{"compound": "anatase titania(101) slab", "space_group": "I4_1/amd", "system": "slab thickness = 7.0 Å", "measured": "TiO2 (anatase, I41/amd): electron affinity = 3.9 eV", "method": "HSE06 hybrid DFT", "electron affinity [eV]": 4.23}
{"compound": "lithium niobate-type magnesium metatitanate(11-20) slab", "system": "slab thickness = 5.1 Å", "method": "DFT (PBEsol)", "electron affinity [eV]": 3.34}